formula  space group  theory  remark  formation energy referenced to the P-3m1 phases of SnS₂ and PtS₂ [meV atom⁻¹]
trigonal PtSn₃S₈  P-3m1, #164  LDA (VWN)  doubtful: it includes the strain energy of another functional's geometry  -20.30
monoclinic PtSnS₄  P2/m, #10  HSE06+D3  -  -11.05